Simulation summary

At the PET-OMAD-S (machine-learned potential) level, Ga7Sb6As (R3m) shows an incompressibility of 50 GPa. According to DFT-PBEsol, palmierite-type strontium orthovanadate (+2.4% uniaxial strain along [0001], other dimensions held) has an electron band mass of 2.02 mₑ. At the rVV10 level, WMo3Se12 (Pm) shows a harmonic average of the effective mass of holes over crystal directions of 0.442 mₑ. At the MACE-MPA-0 (machine-learned potential) level, SiSbI (P3m1) (remark: doubtful: it includes the strain energy of another functional's geometry) shows a ΔE_f of 0.12 eV/atom. At the DFT-PBEsol level, MoGeSi (I4mm) (-1.2% biaxial strain in the (110) plane) shows an energy relative to the unstrained structure of 6.705 meV/atom and an avg. in-plane stress (+ = tension) of -6.439 GPa. According to PET-OMat-S (machine-learned potential), MnNiZn2Te4 (Pmm2) (+2% biaxial strain in the (001) plane) has a volume per atom of 28.5 Å^3/atom. At the DFT-PBE level, Li4SrSe2Br2 (P4/mmm) shows a C33 of 40.47 GPa and a C44 of 6.33 GPa. Experiment gives unstrained Ga0.25Al0.75As (alloy, F-43m) a band gap of 2.0 eV (300 K, indirect, Schottky barrier photoresponse). According to DFT-PBEsol, Al3GaAs4 (P-43m) (-0.75% biaxial strain in the (111) plane) has a calculated bandgap energy of 1.05 eV. At the GFN1-xTB (tight binding) level, SnGe9 (Imm2) (+0.8% uniaxial strain along [001]) shows an electronic density of states near the Fermi level (within about 0.2 eV) of 0.027 states/eV per atom, an energy relative to the unstrained structure of 0.303 meV/atom and a uniaxial tensile stress (negative in compression) of 0.505 GPa. At the rev-vdW-DF2 level, Zn4SSe3 (Pmm2) shows a ΔE_f of -0.40 eV/atom. At the DFT-PBE level, SnTe (tin(II) telluride) (Fm-3m) (on the lattice of GeTe) (remark: doubtful) shows an electronic density of states near the Fermi level (within about 0.2 eV) of 0.129 states/eV per atom. At the DFT-PBEsol level, HfMoPt8 (P-1) (-1.2% uniaxial strain along [001]) shows a volume per atom of 15.3 Å^3/atom. According to B3LYP, Cd2Zn3S3Se2 (R3m) has a calculated bandgap energy of 2.16 eV. At the DFT-PBEsol level, HfTiSi2O8 (I-4m2) (-1.2% biaxial strain in the (001) plane) shows a calculated bandgap energy of 2.59 eV. At the MACE-MPA-0 (machine-learned potential) level, FeB (iron monoboride) (Pnma) (+2.4% uniaxial strain along [010], other dimensions held) shows an energy relative to the unstrained structure of 5.599 meV/atom and a uniaxial tensile stress (negative in compression) of 9.320 GPa. At the r2SCAN+rVV10 level, NbPtS4 (P2/m) (at 1 GPa) shows a volume per atom of 19.4 Å^3/atom.